First-principles data

Crystal, Space group, Case, Method, Remark, Work function [eV]
Mo2AlC(11-20) surface, "R3m, rhombohedral", 6.0 Å slab, r2SCAN meta-GGA, -, 3.91
LaIr2B2C, I4/mmm, "(100) surface, 9.6 Å film", r²SCAN+SOC, -, 4.14
WSb2S(110) surface, "C2/m, monoclinic", 15.6 Å slab, DFT (PBEsol), -, 4.43
YTi2Co2(100) surface, "I4/mmm, tetragonal", 12.3 Å slab, r2SCAN meta-GGA, -, 3.73
TaNbMo2(010) surface, "Cmm2, orthorhombic", 4.6 Å slab, HSE06 hybrid DFT, -, 4.56
Au3CuIn(001) surface, "P21/c, monoclinic", 8.3 Å slab, HSE06 hybrid DFT, -, 4.41
Y6CSe3S2(010) surface, "C2/m, monoclinic", 11.6 Å slab, BEEF-vdW, -, 3.14
MgLaGa2Al(100) surface, "I-4m2, tetragonal", 6.5 Å slab, HSE06 hybrid DFT, -, 4.13
MgAu3Zn4, C2/m, "(010) surface, 7.3 Å film", HSE06 hybrid DFT, doubtful, 3.94
TaCu5, -, "(101)-cut slab, ~10 Å slab cut parallel to {301} of the tetragonal parent structure, with Ag occupying the outermost Cu sites", DFT (PBEsol), -, 4.55
ScHfSn, -, "(100)-cut slab, ~8 Å slab cut parallel to {110} of the tetragonal parent structure, with Zr occupying the outermost Sc sites", DFT-LDA, -, 4.12
UPTe(100) surface, "I4/mmm, tetragonal", 4.0 Å slab, HSE06 hybrid DFT, doubtful, 4.49